Fe₄Co(001) (I4/m, tetragonal) by r2SCAN meta-GGA -> surface energy per unit area 2.69 J/m2
InAlO3 (P63/mmc) by the study of doping limits (r2SCAN, against HSE06's band edges) -> upper limit of the Fermi level under n-type doping, measured down from the CBM -0.65 eV, p-type Fermi-level pinning energy above the valence-band maximum 0.76 eV